First-principles data

PBE+D3(BJ) gives AlB₇P₈ (space group P6̄m2) a mean atomic volume of 16.1 A^3/atom.

DFT-PBE predicts that NbO2 (space group I41/amd) (-1% biaxial strain in the (001) plane) has a density of states within about 0.2 eV of the Fermi energy of 0.245 states/eV per atom, a total energy per atom referenced to zero strain of 5.380 meV/atom and a mean biaxial stress (tension positive) of -7.140 GPa.

DFT-PBEsol gives CoAuTl2Al2 (space group R-3m) a calculated band-gap energy of 0.00 eV.

HSE06@PBE gives a sheet of WSSe (remark: doubtful) an EA of 3.73 eV.